Simulation summary

WC gives the (100) surface of YPd5Al2 (I4/mmm) (10.2 Å film) an electronic DOS in a window of about ±0.2 eV centered on the Fermi energy of 0.415 states/eV per atom.
rVV10 gives BiSb3S2Se4 (No. 6) a computed electronic band gap of 0.3 eV.
PET-MAD-S 1.6+D3(BJ) (machine-learned potential) predicts that LaCuSTe (No. 14) has an E_f of -1.6 eV/atom.
PBEsol predicts that AgAl7 (No. 166) has an electronic DOS in a window of about ±0.2 eV centered on the Fermi energy of 0.389 states/eV per atom, a Voigt–Reuss–Hill shear modulus of 33.27 GPa, a Hill-averaged Young's modulus of 88.70 GPa, a C11 of 126.3 GPa, a C12 of 65.43 GPa and a C13 of 70.21 GPa.
HSE06 gives CaTi2Ga4 (I4/mmm) a C33 of 121.3 GPa, a C44 of 54.86 GPa, a VRH Poisson's ratio of 0.254, a longitudinal sound speed in the polycrystalline material of 5.377 km s⁻¹, an isotropic aggregate VS of 3.090 km s⁻¹ and a θD from the mean sound velocity of 390.5 K.
LDA predicts that LaCu2P2 (No. 129) has an electronic DOS in a window of about ±0.2 eV centered on the Fermi energy of 0.192 states/eV per atom.
evGW0@r2SCAN predicts that YGaAl6N8 (P-42m) has a computed largest spacing between adjacent energy levels near the Fermi level of 3.972 eV and a computed E_LUMO − E_HOMO of 3.972 eV.
HISS predicts that Ti2V2Mn(110) (No. 139) (8.5-Å-thick slab) (remark: doubtful: it includes the strain energy of another functional's geometry) has an E_surf of 2.9 J/m².
EAM (force field) predicts that PdNi4Cu4(001) (No. 139) (7.1-Å-thick slab) has an E_surf of 1.6 J/m².
r2SCAN+rVV10 gives selenium-site antimony (Sb_{Se}) in Sr2Fe3O3Se2 (No. 55) (substituted fraction x = 1/8) (remark: doubtful: it includes the strain energy of another functional's geometry) a substitutional energy of 2.2 eV.
PBEsol predicts that rhodium-site cobalt (Co_{Rh}) in SrRhNiGa2 (No. 119) (substituted fraction x = 1/5) has a substitutional energy of 1.1 eV.
HSE06 predicts that yttrium-site lutetium (Lu_{Y}) in Y2ScAlO6 (No. 14) (substituted fraction x = 1/8) has a unit-cell edge length a of 5.275 Å, a b lattice parameter of 5.533 Å, a lattice parameter c of 9.242 Å, an average distance from the dopant site to its 8 nearest neighbors of 2.416 Å and a relative variation of the volume per atom of -0.266 %.
PBEsol gives Zr4NiCu (I422) an electronic DOS in a window of about ±0.2 eV centered on the Fermi energy of 1.038 states/eV per atom.
PBEsol gives palladium-site iridium (Ir_{Pd}) in Zr2Pd2InSb (No. 122) (substituted fraction x = 1/8) a substitutional energy of 0.2 eV.
PBEsol gives a (100) film of Pt4NiCu5 (about 13 Å thick (on the ordered crystal's own axes)) a unit-cell edge length a of 3.767 Å, a b lattice parameter of 5.229 Å, a mean nearest-neighbour distance of 2.533 Å and a thickness d from the bottommost to the topmost atom of 11.47 Å.
PBEsol gives the neutral tantalum vacancy (V_{Ta}) (site 2 of 2) in Ta4InC2P (No. 187) (32 atoms per supercell) an electronic DOS in a window of about ±0.4 eV centered on the Fermi energy of 0.341 states/eV per atom.